Calculated properties

Calculations on HgInTeI (space group P3m1) (biaxial ε∥ = +0.8%, (0001) plane) with r²SCAN+D3(BJ) yield a mh* (harmonic average over directions) of 0.337 m_e, an elastic strain energy of 0.680 meV atom⁻¹ and an average in-plane stress (σxx + σyy)/2 (tensile > 0) of 0.366 GPa.

With SevenNet-0 (machine-learned potential), we obtain for intermetallic NbPt6Zn (space group P4/mmm) a min. optical phonon freq. at Γ (imag. as negative) of 62.63 1/cm.

Calculations on intermetallic Ag5Au2 (space group I4/mmm) ((100) in-plane biaxial strain of +2%, no out-of-plane cell relaxation) with HISS yield a calculated band gap of 0.00 eV.

With HSE06, we obtain for an ultrathin sheet of ordered W0.5Mo0.5O3 a calculated band gap of 2.77 eV.

With HSE06, we obtain for SrCuGe (strontium copper germanide) (space group P6_3/mmc) an elastic stiffness constant C33 of 88.49 GPa, an elastic stiffness constant C44 of 29.84 GPa, a Voigt-Reuss-Hill Poisson ratio ν_VRH of 0.407, a polycrystalline longitudinal sound velocity of 3.607 km s⁻¹, a transverse elastic wave velocity in the polycrystal of 1.430 km s⁻¹ and an elastic-constant Debye temperature TD of 167.6 K.

Calculations on intermetallic VRe2 (space group Fd-3m) with r2SCAN (remark: doubtful) yield a polycrystalline longitudinal sound velocity of 5.179 km s⁻¹, a transverse elastic wave velocity in the polycrystal of 2.637 km s⁻¹ and an elastic-constant Debye temperature TD of 351.7 K.

Calculations on Al2PAs (space group Pmn21) (-2.4% uniaxial strain along [010]) with PBEsol yield a min. optical phonon freq. at Γ (imag. as negative) of 64.48 1/cm, an ε∞ (isotropic average) of 8.993 and a zero-frequency electronic refractive index (directional average) of 2.999.

With PET-OMat-S (machine-learned potential), we obtain for V2AlN (vanadium aluminum nitride) (space group P6_3/mmc) an isotropic shear modulus μ (Hill approximation) of 108.2 GPa, a VRH-averaged elastic modulus E of 265.6 GPa, an elastic stiffness constant C11 of 287.1 GPa, an elastic stiffness constant C12 of 55.29 GPa, an elastic stiffness constant C13 of 122.0 GPa and an elastic stiffness constant C33 of 307.9 GPa.

With HSE06, we obtain for Ba3NiO4 (space group R-3c) (+2% uniaxial strain along [0001], other dimensions held) a calculated band gap of 3.50 eV.

With HSE06, we obtain for Na2AgAuSe2 (sodium silver gold selenide) (space group P-6m2) a DOS within ~0.2 eV of EF of 0.026 states/eV per atom, an elastic stiffness constant C11 of 76.82 GPa, an elastic stiffness constant C12 of 91.65 GPa, an elastic stiffness constant C13 of 13.65 GPa, an elastic stiffness constant C33 of 28.68 GPa and an elastic stiffness constant C44 of 7.88 GPa.

With MACE-MPA-0 (machine-learned potential), we obtain for Ni3Au (space group Pm-3m) an E_f of 0.10 eV atom⁻¹.

Calculations on intermetallic RhPd (space group I4_1/amd) ([001] axis strained uniaxially by +1%) with TM yield a DOS within ~0.2 eV of EF of 1.710 states/eV per atom, a ⟨vF⟩ of 2.999 10⁵ m/s, an elastic strain energy of 0.697 meV atom⁻¹ and an axial stress under uniaxial loading (tensile positive) of 2.040 GPa.

Calculations on InTlF6 (indium thallium fluoride) (space group R-3) with TM (remark: doubtful) yield a mh* (harmonic average over directions) of 2.310 m_e.

With PET-MAD-S 1.6+D3(BJ) (machine-learned potential), we obtain for CaAgTeBr (space group R-3m) an isotropic shear modulus μ (Hill approximation) of 12.91 GPa, a VRH-averaged elastic modulus E of 33.57 GPa, an elastic stiffness constant C11 of 57.07 GPa, an elastic stiffness constant C12 of 27.51 GPa, an elastic stiffness constant C13 of 19.28 GPa and an elastic stiffness constant C33 of 28.11 GPa.

With TM, we obtain for CuCoSb2O7 (space group C2) (at 8 GPa) a DOS within ~0.4 eV of EF of 0.303 states/eV per atom, a degree of spin polarisation around EF of -23.99 % and a maximum spin magnetic moment on a single atom of 2.622 μB.

With r²SCAN+D3(BJ), we obtain for C8H10N2 (space group P21/c) a shortest C–neighbor distance in the first coordination shell of 1.091 angstrom and a largest C–ligand distance in the first coordination shell of 1.155 angstrom.

With PBEsol, we obtain for CsHSe (space group P2_1/m) a calculated band gap of 2.61 eV.

Calculations on NaAu3GeTe4 (space group P-43m) with SevenNet-0 (machine-learned potential) yield an incompressibility of 28 GPa.

Calculations on Ca3CdNb2O9 (space group P-3m1) with r2SCAN yield a calculated band gap of 3.35 eV.

With PBEsol, we obtain for BePb4S3Se2 (space group I4/mmm) a calculated minimum direct energy gap of 0.939 eV.

With PET-OMat-S (machine-learned potential), we obtain for BaSi2 (barium disilicide) (space group P4_332) (biaxial ε∥ = +2.4%, (001) plane) an elastic strain energy of 6.579 meV atom⁻¹ and an average in-plane stress (σxx + σyy)/2 (tensile > 0) of 1.662 GPa.

With HSE06, we obtain for Ga4NP2As (space group Cm) ([001] axis strained uniaxially by -1.5%) a calculated band gap of 0.56 eV.

With r2SCAN, we obtain for MoCr2Ge (molybdenum chromium germanide) (space group Ama2) (at 9 GPa) a largest Cr–ligand distance in the first coordination shell of 2.885 angstrom and a volume change of -3.281 %.

Calculations on Pt3Cu7 (space group Cm) with r2SCAN yield an E_f of -0.09 eV atom⁻¹.